With r²SCAN+U, we obtain for K2MnTiCl6 (Pmc21) a formation energy of -2.0 eV per atom.